Calculated properties

Task: estimate the B3LYP-D4/C-PCM result for TS2 for Si–N bond cleavage in Si(OH)3–NHSiH3 (silicon nitride cluster model) by HF2⁻ in water (6 further explicit waters, etchant at 1 mol/L, associative path; at this point: Si-N breaks).
Answer: length of the Si–N bond to the leaving group 2.837 angstrom and unsigned wavenumber of the imaginary mode 54 cm-1

Q: What does B3LYP-D4/C-PCM give for the third transition state in the aqueous cleavage of the Si-N bond of SiF2-NH in the ring SiF2NH(SiH2NH)3 (a cluster model of silicon nitride) by HF2⁻ (3 further explicit waters, etchant at 1 mol/L, associative path; at this point: Si-O forms)?
A: The length of the Si–N bond to the leaving group is 1.910 angstrom, the unsigned wavenumber of the imaginary mode is 87 cm-1, the internuclear distance of the nascent Si–O bond is 2.698 angstrom and the ∠(incoming group···central atom–leaving group) is 74 °.